DFT results

| Formula | Symmetry | Case | Functional | Remark | Li site-projected magnetic moment inside the PAW augmentation sphere, defect charge 0 [μB] |
|---|---|---|---|---|---|
| HfZrO₄ | Cmmm, #65 | Li_{Hf} | r²SCAN | this charge state isn't settled | 0.00 |